First-principles data

Formula	Symmetry	Case	Theory	Remark	Result	measured
Tl2CdBr2Cl2	Ama2	-	hybrid DFT (HSE06)	-	theoretical minimum direct band gap 3.76 eV	-
ordered BiSbTe$_{1.5}$Se$_{1.5}$	R3m	-	r2SCAN+rVV10	-	density 6.83 g/cm^3; ΔE vs. competing phases 3 meV/atom; atomization energy per atom 2.90 eV per atom	-
Li$_4$FeNbW$_2$O$_{12}$	P1	-	r2SCAN+U	-	shear modulus G 76 GPa; tensile modulus 188 GPa	-
Cu$_2$ZrSe$_3$	C2/m	-	hybrid DFT (HSE06)	-	theoretical minimum direct band gap 1.32 eV; theoretical band gap including spin-orbit coupling 1.00 eV	-
Hf5ZrC4	C2/m	-	DFT (r2SCAN)	-	shear modulus G 99 GPa; tensile modulus 251 GPa	-
SbAs$_3$Te$_6$	P2$_1$/m	$\mathrm{H_{i}}$ defect	the study of a defect in HSE06 (with r2SCAN+rVV10's lattice and size correction)	-	donor level below the CBM (HSE06) 0.37 eV; HSE06 defect acceptor level above the VBM 0.37 eV; distance of the deepest charge transition level from the closer band edge, calculated with HSE06 0.37 eV; HSE06 formation energy of H_i⁺ at the VBM (H$_2$ gas reference) 0.95 eV	-
CaMgSi$_2$N$_4$	I-4	-	DFT (r2SCAN)	-	formation energy per atom -1.3 eV per atom	-
Ti2Si2O7	C2/m	(110) surface	the study of adsorption in HSE06+D4 (starting from r2SCAN's structures)	-	OH adsorption energy (HSE06+D4) -0.608 eV	-
TmOs$_2$Si$_2$	I4/mmm	(001)-oriented surface	DFT (r2SCAN)	-	specific surface energy 1.7 J/m^2	-
IrPt$_2$	P-3m1	(0001)-oriented surface	DFT (r2SCAN)	-	specific surface energy 1.7 J/m^2	-
Sr$_7$Mn$_4$GaSb$_4$O$_{24}$	P1	-	hybrid DFT (HSE06)	-	magnetic moment per atom 0.0 Bohr magnetons per atom	-
ordered Rb$_{0.5}$K$_{1.5}$TeO$_3$	P-3	-	DFT (r2SCAN)	-	magnetic moment per atom 0.0 Bohr magnetons per atom	-
MgZn2S3	Cmc21	S vacancy	the study of a defect (r2SCAN, against HSE06's band edges)	-	mid-gap defect formation energy in the most favourable chemical-potential limit 2.23 eV	-
Y$_{16}$Al$_{15}$CrO$_{48}$	P-1	(011)-oriented surface	DFT (r2SCAN)	-	specific surface energy 1.7 J/m^2	-
TmFe6Sn6	P6/mmm	-	DFT (r2SCAN)	-	shear modulus G 65 GPa; tensile modulus 162 GPa	-
TlPaO$_3$	Pm-3m	-	hybrid DFT (HSE06)	-	mean atomic volume 17 Å³ per atom	-
Zr5Pt3	P63/mcm	-	DFT (r2SCAN)	−3.79 eV on another face	CO adsorption energy (r2SCAN) -3.028 eV	-
La4Mg3Sn	R-3m	-	r2SCAN+rVV10	-	shear modulus G 21 GPa; tensile modulus 52 GPa	-
Ac$_4$Pt$_3$Te	P6$_3$/mmc	-	DFT (r2SCAN)	-	shear modulus G 29 GPa; tensile modulus 75 GPa	-
CeIrCd$_2$	Cmcm	(010)-oriented surface	DFT (r2SCAN)	on (010), next to Cd and Ce	activation barrier E$_a$ for N$_2$(ads) dissociation calculated with the r2SCAN functional 0.78 eV; r²SCAN barrier height E$_b$ for dissociative chemisorption of gaseous N$_2$ 0.49 eV; r2SCAN final-state (FS) energy of N$_2$ split into neighbouring adsorbates -1.12 eV; N$_2$ dissociation TS energy (r2SCAN) 0.489 eV	-
La3Pt4In7	C2/m	(100) surface	r2SCAN+rVV10	-	work function φ 3.4 eV	-
CaIr$_2$Si	I4$_1$/amd	-	DFT (r2SCAN)	-	formation energy per atom -0.8 eV per atom	-
MnP-type rhodium germanide	-	-	DFT (r2SCAN)	-	bulk elastic modulus 169 GPa	-
KAg$_2$TaSe$_4$	Ama2	(120)-oriented surface	r2SCAN+rVV10	-	specific surface energy 0.2 J/m^2	-
Mn$_3$WO$_6$	R-3	(11-20)-oriented surface	r2SCAN+U	with the NH3 split	NH$_3$ adsorption energy (ΔE$_{ads}$) at a cationic metal or metalloid center -1.32 eV	-
Th$_3$Rh$_7$Be$_2$	R-3m	-	DFT (r2SCAN)	-	density 11.98 g/cm^3; ΔE vs. competing phases 89 meV/atom; atomization energy per atom 6.06 eV per atom; D(E$_F$) 0.71 per eV per atom	-
Ag2CdGeSe4	I-4	-	hybrid DFT (HSE06)	-	theoretical minimum direct band gap 1.15 eV	-
BaTaO$_2$N (barium tantalum oxynitride)	P4/mmm	-	hybrid DFT (HSE06)	-	theoretical E$_{gap}$ 1.6 eV	BaTaO2N (perovskite, Pm-3m): optical gap 1.9 eV (powder, 298 K, diffuse reflectance onset)
CsZnScSe$_3$	Cmcm	-	hybrid DFT (HSE06)	-	theoretical minimum direct band gap 2.66 eV; theoretical band gap including spin-orbit coupling 2.49 eV	-
C40 HfSn$_2$	-	(0001)-oriented surface	DFT (r2SCAN)	-	adsorption energy of intact H$_2$O (r²SCAN) -1.02 eV	-
Li$_3$TlCl$_6$	R3	-	DFT (r2SCAN)	-	formation energy per atom -1.6 eV per atom	-
CsAs3O8	C2/c	-	r2SCAN+rVV10	-	bulk elastic modulus 69 GPa	-